First-principles data

formula & space group & method & result \\
\hline
FePtSb$_{4}$ & P2/m, monoclinic & r²SCAN & mean Bader charge (Fe) 0.04 e; mean Bader charge (Pt) -0.88 e; mean Bader charge (Sb) 0.21 e \\
roubaultite (Cu$_{2}$U$_{3}$O$_{8}$(CO$_{3}$)$_{2}$(OH)$_{2}$·4H$_{2}$O) & - & r²SCAN+U+rVV10 & mean Bader charge (Cu) 1.32 e; mean Bader charge (U) 3.07 e; mean Bader charge (H) 0.64 e; mean Bader charge (C) 2.41 e; mean Bader charge (O) -1.15 e \\
Ti$_{5}$MoFe$_{4}$ & P4/mmm, tetragonal & r²SCAN & mean Bader charge (Ti) 1.26 e; mean Bader charge (Mo) -1.05 e; mean Bader charge (Fe) -1.32 e \\
Cu$_{5}$(NH$_{3}$)$_{4}$(CN)$_{6}$ & P2$_{1}$/c, monoclinic & r²SCAN+rVV10 & mean Bader charge (Cu) 0.80 e; mean Bader charge (C) 0.75 e; mean Bader charge (N) -1.36 e; mean Bader charge (H) 0.43 e \\
Ba$_{2}$ZnTeO$_{6}$ & Fm-3m, cubic & r²SCAN & mean Bader charge (Ba) 1.60 e; mean Bader charge (Zn) 1.44 e; mean Bader charge (Te) 3.36 e; mean Bader charge (O) -1.33 e \\
α-Bi(SeO$_{3}$)Cl & - & r²SCAN & mean Bader charge (Bi) 2.00 e; mean Bader charge (Se) 2.09 e; mean Bader charge (Cl) -0.64 e; mean Bader charge (O) -1.15 e \\
CaLa$_{2}$Te$_{4}$ & I-42d, tetragonal & r²SCAN+rVV10 & mean Bader charge (Ca) 1.48 e; mean Bader charge (La) 1.71 e; mean Bader charge (Te) -1.23 e \\
K2SrInCl5 & Cmc21 & r²SCAN+rVV10 & mean Bader charge (K) 0.86 e; mean Bader charge (Sr) 1.62 e; mean Bader charge (In) 0.76 e; mean Bader charge (Cl) -0.82 e \\
Ca$_{2}$CuZn$_{4}$Ga$_{3}$ & P-4m2, tetragonal & r²SCAN & mean Bader charge (Ca) 1.40 e; mean Bader charge (Cu) -0.35 e; mean Bader charge (Zn) -0.27 e; mean Bader charge (Ga) -0.46 e \\
LaMgRhGe2 & I-4m2 & r²SCAN & mean Bader charge (La) 1.49 e; mean Bader charge (Mg) 1.58 e; mean Bader charge (Rh) -1.01 e; mean Bader charge (Ge) -1.04 e \\
GdTa$_{3}$O$_{9}$ & P2$_{1}$/m, monoclinic & r²SCAN & mean Bader charge (Gd) 2.24 e; mean Bader charge (Ta) 3.05 e; mean Bader charge (O) -1.26 e \\
SrLa2MgRu & P4/mmm & r²SCAN & mean Bader charge (Sr) 0.92 e; mean Bader charge (La) 0.68 e; mean Bader charge (Mg) 0.80 e; mean Bader charge (Ru) -2.94 e \\
ScHfNb$_{2}$C$_{4}$ & R3m, rhombohedral & r²SCAN & mean Bader charge (Sc) 1.74 e; mean Bader charge (Hf) 2.04 e; mean Bader charge (Nb) 1.89 e; mean Bader charge (C) -1.89 e \\
Hf$_{2}$ZrFeIr$_{2}$Al$_{3}$ & Cm, monoclinic & r²SCAN & mean Bader charge (Hf) 1.64 e; mean Bader charge (Zr) 1.60 e; mean Bader charge (Fe) -2.79 e; mean Bader charge (Ir) -2.99 e; mean Bader charge (Al) 1.30 e \\
Rb$_{2}$K(CO$_{3}$)$_{2}$ & C2/m, monoclinic & r²SCAN & mean Bader charge (Rb) 0.89 e; mean Bader charge (K) 0.88 e; mean Bader charge (C) 2.38 e; mean Bader charge (O) -1.24 e \\
Mn$_{2}$Nb$_{3}$VO$_{12}$ & Pc, monoclinic & r²SCAN+U & mean Bader charge (Mn) 1.65 e; mean Bader charge (Nb) 2.84 e; mean Bader charge (V) 2.36 e; mean Bader charge (O) -1.18 e \\
Y4RuZn3 & Pmmm & r²SCAN & mean Bader charge (Y) 1.49 e; mean Bader charge (Ru) -2.02 e; mean Bader charge (Zn) -1.32 e \\
NaInZrBr$_{6}$ & P-31c, trigonal & r²SCAN+rVV10 & mean Bader charge (Na) 0.87 e; mean Bader charge (In) 0.80 e; mean Bader charge (Zr) 2.27 e; mean Bader charge (Br) -0.66 e \\
Tl$_{2}$BaI$_{4}$ & Cmmm, orthorhombic & r²SCAN+rVV10 & mean Bader charge (Tl) 0.58 e; mean Bader charge (Ba) 1.50 e; mean Bader charge (I) -0.67 e \\
Sc$_{5}$Ni$_{4}$Cu & P4/mmm, tetragonal & r²SCAN & mean Bader charge (Sc) 1.49 e; mean Bader charge (Ni) -1.51 e; mean Bader charge (Cu) -1.37 e \\
La$_{3}$Ni$_{7}$Al$_{2}$ & R-3m, rhombohedral & r²SCAN & mean Bader charge (La) 1.22 e; mean Bader charge (Ni) -0.93 e; mean Bader charge (Al) 1.42 e \\
SrAg$_{6}$P$_{2}$ & P4/mmm, tetragonal & r²SCAN & mean Bader charge (Sr) 1.43 e; mean Bader charge (Ag) 0.01 e; mean Bader charge (P) -0.74 e \\
Mn$_{2}$HfTe$_{4}$ & C2/m, monoclinic & r²SCAN+rVV10 & mean Bader charge (Mn) 0.96 e; mean Bader charge (Hf) 1.79 e; mean Bader charge (Te) -0.93 e \\
RbLiLa2O4 & Cmcm & r²SCAN & mean Bader charge (Rb) 0.82 e; mean Bader charge (Li) 0.88 e; mean Bader charge (La) 2.04 e; mean Bader charge (O) -1.45 e \\